Li(110)/anti-CdI2-type Ta2C(0001) by r2SCAN+rVV10 => interfacial work of separation 2.41 J/m², effective work of adhesion min(W_sep, 2γ_metal) 1.10 J/m², wetting angle θ 0 °, interface spacing 2.47 Å
Fd-3m LaNi2(110) on P-3m1 Ba3MgNb2O9(11-20) by r2SCAN+rVV10 (remark: this method failed a lab check: work of separation) => interfacial work of separation 1.80 J/m²
Ti(10-11) [P63/mmc] on top of NbIr3(100) [Pm-3m] by r2SCAN+rVV10 => interfacial work of separation 6.79 J/m², shortest interatomic distance across the interface 2.45 Å, Φ(Ti) − Φ(NbIr3) -0.861 eV
Na(110) [Im-3m] on top of AlGaAs2(100) [P-4m2] [zincblende (110)] by r2SCAN+rVV10 (remark: this method failed a lab check: work of separation) => interfacial work of separation 0.880 J/m²
two-layer hexagonal BN by r2SCAN+rVV10 (remark: this method failed a lab check: work of separation) => work of adhesion 0.308 J/m²
P4/mbm Ta3B2(110) on Pnnm In4Te3(010) by r2SCAN+rVV10 (remark: this method failed a lab check: work of separation) => interfacial work of separation 2.10 J/m²
Fm-3m YSe(100) on Fm-3m YP(100) by r2SCAN+rVV10 => interfacial work of separation 1.84 J/m², shortest interatomic distance across the interface 2.76 Å, Φ(YSe) − Φ(YP) -1.34 eV
Rh(001)/bismite-type Bi2O3(−101) by r2SCAN+rVV10 (remark: this method failed a lab check: a work of adhesion's change between two substrates) => interfacial work of separation 1.49 J/m², effective work of adhesion min(W_sep, 2γ_metal) 1.49 J/m², wetting angle θ 121 °
GeS(100) [Pnma] on top of La2SiO5(010) [P21/c] by r2SCAN+rVV10 => interfacial work of separation 0.644 J/m², shortest interatomic distance across the interface 1.91 Å, interface dipole potential 0.543 eV
Si(111) [Fd-3m] on top of Bi2O2Se(112) [I4/mmm], fit 3 by r2SCAN+rVV10 => interfacial work of separation 1.93 J/m², shortest interatomic distance across the interface 1.64 Å, interface dipole potential 1.16 eV
I-42d AgGaS2(101) on F-43m AlSb(110) by r2SCAN+rVV10 => interfacial work of separation 0.876 J/m², shortest interatomic distance across the interface 2.29 Å, interface dipole potential 0.166 eV
ZrSi2(021) [Cmcm] on top of TlInTe2(100) [I4/mcm] by r2SCAN+rVV10 (remark: this method failed a lab check: work of separation) => interfacial work of separation 0.692 J/m²